{"formula": "HfVAu₄ intermetallic", "sg": "P4/mmm, #123", "case": "(110) surface, t_film = 7.4 Å", "xc": "PET-OMat-S (machine-learned potential)", "surface energy per unit area [J/m^2]": 1.16}
{"formula": "RhPtNiAl₃ intermetallic", "sg": "P4mm, #99", "case": "point defect Fe_Al (next to 5 Al, 4 Ni and 4 Pt), 1 out of 12", "xc": "DFT-r2SCAN", "density of states within about 0.4 eV of the Fermi energy [states/eV per atom]": 0.430, "spin polarization P close to the Fermi level [%]": -19.02, "net spin magnetic moment per cell [μB]": 3.796, "largest atomic spin magnetic moment [μB]": 3.223}